PBEsol predicts that a neutral interstitial C atom (C$_{\mathrm{i}}$) in MoW$_{3}$Si$_{8}$ (P2/m) (periodic cell with 24 atoms) has a N(E) within ~0.4 eV of E$_{F}$ of 0.164 states/eV per atom.
r²SCAN predicts that a neutral H interstitial in FeI2 (P-3m1) (27-atom cell) has a N(E) within ~0.4 eV of E$_{F}$ of 0.732 states/eV per atom, an electron spin polarization in an energy window around E$_{F}$ of -99.88 %, a net spin magnetisation per cell of 35 Bohr magnetons and a maximum local spin moment of 3.533 Bohr magnetons.
PBEsol predicts that a substitutional Sb impurity at the Pd site (Sb$_{\mathrm{Pd}}$) in PdCdLi$_{2}$ (Fm-3m) (1/8 substitution) has a N(E) within ~0.4 eV of E$_{F}$ of 0.281 states/eV per atom.
optB88-vdW gives a neutral vacant La site (Vac$_{\mathrm{La}}$) in AlLaLi$_{2}$ (Fm-3m) (periodic cell with 32 atoms) a N(E) within ~0.4 eV of E$_{F}$ of 0.558 states/eV per atom.